Simulation summary

| Compound | Functional | Remark | Migration barrier along the step bottom, by hopping [eV] | Interlayer diffusion barrier by the exchange (push-out) mechanism, from the upper step edge [eV] | Excess energy of the exchange-descent transition state over the terrace-diffusion transition state [eV] |
|---|---|---|---|---|---|
| a single Bi adatom at an A step (with a square microfacet) of Hf(0001) | r2SCAN+rVV10 | this method missed its lab check on barriers; the program warned about an electronic state; the slab's magnetism may be an artefact | 0.226 | 0.552 | 0.500 |